methylated amorphous SiO2 (a model of SiOCH), with 2.8 Si-CH3 and 1.4 OH per nm², reaction [C4H7O2]* + Ru(EtCp)2 → EtCp* + [C4H7O2]Ru(EtCp) (Ru(EtCp)2 = bis(ethylcyclopentadienyl)ruthenium) at a full inhibitor layer of butanoic acid (bound by nPrCOOH + OH* → C4H7O2* + H2O; 0.7 per nm²), 1.45 nm² cell, gas at 10 Pa | transition-state theory on r²SCAN+rVV10 (remark: not checked against measurements; a higher saddle may lie on the way; from a constrained structure, not a true saddle; one patch of a glass that a learned potential made; the slab may have a lower form; with estimated vibrations) | log10 of the net rate per site in s⁻¹, ignoring competing reactions (150 °C): -31.0 | log10 of the net rate per site in s⁻¹, ignoring competing reactions (250 °C): -24.4 | log10 of the net rate per site in s⁻¹, ignoring competing reactions (350 °C): -20.2
amorphous Si3N4 with 4.3 NH2 and 4.3 NH per nm², reaction [CH3O3S]* + HfCl4 → Cl* + [CH3O3S]HfCl3 at a full inhibitor layer of methanesulfonic acid (bound by MeSO3H + NH2* → CH3SO3* + NH3; 3.4 per nm²), 1.16 nm² cell, gas at 10 Pa | transition-state theory on HSE06-D3(BJ)//r²SCAN+rVV10 (remark: not checked against measurements; from a constrained structure, not a true saddle; its edge-sharing tetrahedra may be unusually reactive; one patch of a glass that a learned potential made; the slab has a lower form; with estimated vibrations) | log10 of the net rate per site in s⁻¹, ignoring competing reactions (150 °C): -10.0 | log10 of the net rate per site in s⁻¹, ignoring competing reactions (250 °C): -5.6 | log10 of the net rate per site in s⁻¹, ignoring competing reactions (350 °C): -3.8